DFT results

r²SCAN predicts that Ni12Zn4Ga8C in Cmmm (no spin) has a density of 7.52 g/cm³, a cohesive energy of 3.85 eV/atom and a states at Fermi level of 0.442 per eV per atom.
r²SCAN predicts that tetragonal W3B4 in P-4m2, tetragonal has a density of 14.59 g/cm³, an energy above competing phases of 134 meV/atom, a cohesive energy of 7.19 eV/atom and a states at Fermi level of 0.38 per eV per atom.